Calculated properties

With r2SCAN+rVV10, we obtain for monoclinic C14H8N2O4 [Pc] a ⟨V_Bader⟩(C) of 9.7 Å^3, a ⟨V_Bader⟩(H) of 6.1 Å^3, a ⟨V_Bader⟩(O) of 17.8 Å^3 and a ⟨V_Bader⟩(N) of 9.1 Å^3.
Calculations on tetragonal ZnCoGeO4 [P4_122] with r2SCAN+U yield a ⟨V_Bader⟩(Zn) of 10.7 Å^3, a ⟨V_Bader⟩(Co) of 8.9 Å^3, a ⟨V_Bader⟩(Ge) of 6.1 Å^3 and a ⟨V_Bader⟩(O) of 11.7 Å^3.